DFT results

PBE run on L12 Fe3Ni, +1% strain along [001], no Poisson relaxation finished: D(E) averaged from about 0.2 eV below to about 0.2 eV above E_F = 1.292 states/eV per atom, Fermi velocity averaged over the Fermi surface = 2.793 10⁵ m/s, spin polarisation in the vicinity of the Fermi level = -12.20 %, largest single-site spin moment (m_max) = 2.232 Bohr magnetons
LDA run on Mn3Fe3SnGe [P-6m2] finished: D(E) averaged from about 0.2 eV below to about 0.2 eV above E_F = 0.883 states/eV per atom, spin polarisation in the vicinity of the Fermi level = 19.75 %, largest single-site spin moment (m_max) = 1.774 Bohr magnetons
PBE run on fluorite-type CoSi2 [Fm-3m], +2.4% biaxial strain in the (001) plane, other dimensions held finished: D(E) averaged from about 0.2 eV below to about 0.2 eV above E_F = 0.375 states/eV per atom, Fermi velocity averaged over the Fermi surface = 6.998 10⁵ m/s, elastic strain energy = 16.41 meV/atom, average in-plane stress (tensile positive) = 8.163 GPa
PBEsol run on Ag3Sn [#221] finished: D(E) averaged from about 0.2 eV below to about 0.2 eV above E_F = 0.296 states/eV per atom, Fermi velocity averaged over the Fermi surface = 11.75 10⁵ m/s
PBEsol run on Ta2WMoC4 [#38], ε_biax = -1.5% in the (010) plane finished: D(E) averaged from about 0.2 eV below to about 0.2 eV above E_F = 0.610 states/eV per atom, elastic strain energy = 11.84 meV/atom, average in-plane stress (tensile positive) = -11.99 GPa
PW91 run on TaReSe4 [#187] finished: D(E) averaged from about 0.2 eV below to about 0.2 eV above E_F = 0.761 states/eV per atom
LDA run on RhPd [#123], uniaxial strain ε = -1.2% along [110] finished: D(E) averaged from about 0.2 eV below to about 0.2 eV above E_F = 1.767 states/eV per atom, Fermi velocity averaged over the Fermi surface = 3.570 10⁵ m/s
PBEsol run on Li3Mg5 [#156] finished: D(E) averaged from about 0.2 eV below to about 0.2 eV above E_F = 0.408 states/eV per atom
PBE run on AuBe5-type ZrNi5 finished: D(E) averaged from about 0.2 eV below to about 0.2 eV above E_F = 1.167 states/eV per atom, spin polarisation in the vicinity of the Fermi level = -23.43 %, largest single-site spin moment (m_max) = 0.277 Bohr magnetons
WC run on RhCo [#65] finished: D(E) averaged from about 0.2 eV below to about 0.2 eV above E_F = 1.581 states/eV per atom, Fermi velocity averaged over the Fermi surface = 3.223 10⁵ m/s, spin polarisation in the vicinity of the Fermi level = -42.84 %, largest single-site spin moment (m_max) = 1.879 Bohr magnetons
r²SCAN run on fluorite-type scandium dihydride finished: D(E) averaged from about 0.2 eV below to about 0.2 eV above E_F = 0.223 states/eV per atom, Fermi velocity averaged over the Fermi surface = 5.921 10⁵ m/s
optB88-vdW run on anti-rutile dititanium nitride, ε_biax = -2.4% in the (001) plane finished: D(E) averaged from about 0.2 eV below to about 0.2 eV above E_F = 0.510 states/eV per atom
LDA run on MoAg [#65], uniaxial strain ε = +2% along [001] finished: D(E) averaged from about 0.2 eV below to about 0.2 eV above E_F = 0.673 states/eV per atom, Fermi velocity averaged over the Fermi surface = 5.612 10⁵ m/s
LDA (VWN) run on PtNiSi2 [#26] finished: D(E) averaged from about 0.2 eV below to about 0.2 eV above E_F = 0.257 states/eV per atom
PBE run on Zr2AlN [#194], ε_biax = -1% in the (0001) plane finished: D(E) averaged from about 0.2 eV below to about 0.2 eV above E_F = 0.397 states/eV per atom, elastic strain energy = 3.019 meV/atom, average in-plane stress (tensile positive) = -2.847 GPa
PBEsol run on Ge5Si2C3 [#8] finished: D(E) averaged from about 0.2 eV below to about 0.2 eV above E_F = 0.281 states/eV per atom